DFT results

amorphous SiO2 surface bearing 4.1 OH groups per nm², reaction O-[C3H9Si]* + Hf(NEtMe)4 → O-Hf(NEtMe)3* + [C3H9Si]NEtMe (Hf(NEtMe)4 = tetrakis(ethylmethylamido)hafnium) at a full inhibitor layer of (dimethylamino)trimethylsilane (bound by SiMe3(NMe2) + H* → SiC3H9* + C2H7N; 2.8 per nm²), at a gas pressure of 10 Pa, in a 1.45 nm² simulation cell
functional: transition-state theory on optB88-vdW//r2SCAN+rVV10
remark: not checked against measurements; a higher saddle may lie on the way; from a constrained structure, not a true saddle; one patch of a glass that a learned potential made; the slab has a lower form; with estimated vibrations
log₁₀ of the net reaction rate per surface site (s⁻¹) at 150 °C, side reactions ignored: -28.6
log₁₀ of the net reaction rate per surface site (s⁻¹) at 250 °C, side reactions ignored: -24.7
log₁₀ of the net reaction rate per surface site (s⁻¹) at 350 °C, side reactions ignored: -21.9